Calculated properties

| Crystal | Space group | System | Method | Remark | Result |
|---|---|---|---|---|---|
| SnPbCSi | Pmm2 | 1 + 1 superlattice | r²SCAN | - | theoretical density 6.691 g/cm3; mean nearest-neighbour distance 2.371 Å; cell parameter a 3.865 Å; unit cell dimension b 4.065 Å; cell length c 5.782 Å; average distance between Sn and its 4 nearest neighbours 2.410 Å |
| ZrSnS2Se2 | P3m1 | - | DFT-LDA | doubtful: it includes the strain energy of another functional's geometry | heat of formation -1.1 eV/atom |